DFT-r2SCAN gives trigonal Co$_2$Ir (P$\bar{3}$m1, #164) (uniaxial strain ∥ [0001]: -1.2%) (remark: not the ground state) a D(E) averaged from about 0.2 eV below to about 0.2 eV above E$_F$ of 1.011 states/eV per atom, a mean Fermi velocity ⟨v$_F$⟩ of 3.752 10⁵ m/s, a spin polarization near the Fermi level of -56.88 % and a max. atomic spin moment m$_s$ of 2.019 Bohr magnetons.